Calculated properties

Q: What does r²SCAN+rVV10 give for Pm-3m ErMg(100) on P-3m1 HfS2(0001)?
A: The shortest nearest-neighbor distance across the interface is 2.61 Å and the interface dipole (ID) is -2.13 eV.

Q: What does r²SCAN+rVV10 give for rhombohedral Zr3O(10-11)/rhombohedral RbErS2(10-14)?
A: The shortest nearest-neighbor distance across the interface is 2.61 Å and the interface dipole (ID) is 1.03 eV.